La$_{2}$AgMnSe$_{5}$ in Cmcm / r2SCAN meta-GGA / net spin moment 0.46 Bohr magnetons per atom
C$_{10}$H$_{14}$N$_{2}$NiO$_{6}$ in P2$_{1}$ / r2SCAN+rVV10 / net spin moment 0.00 Bohr magnetons per atom
KScPuCl$_{6}$ in P$\bar{3}$1c / r2SCAN+rVV10 / net spin moment 0.67 Bohr magnetons per atom
Pu$_{2}$H$_{3}$Cl in P$\bar{3}$m1 / r2SCAN meta-GGA / net spin moment 0.00 Bohr magnetons per atom
Sc$_{6}$SnSe$_{3}$ in P2$_{1}$/m / r2SCAN meta-GGA / net spin moment 0.05 Bohr magnetons per atom
Ca$_{2}$Os$_{2}$O$_{7}$ in C2 / r2SCAN meta-GGA / net spin moment 0.00 Bohr magnetons per atom
La$_{3}$Ga$_{3}$Ge in Imm2 / r2SCAN meta-GGA / net spin moment 0.15 Bohr magnetons per atom
W$_{3}$Mn$_{3}$B$_{4}$ in Amm2 / r2SCAN meta-GGA / net spin moment 0.00 Bohr magnetons per atom
Y3MnGa3 in C2/m / r2SCAN meta-GGA / net spin moment 0.40 Bohr magnetons per atom
CoAgSn4 in C2/c / r2SCAN meta-GGA / net spin moment 0.13 Bohr magnetons per atom
Na$_{2}$SrEuF$_{8}$ in I$\bar{4}$m2 / r2SCAN meta-GGA / net spin moment 0.42 Bohr magnetons per atom
RaSr3Pd2O4F4 in P4mm / r2SCAN meta-GGA / net spin moment 0.01 Bohr magnetons per atom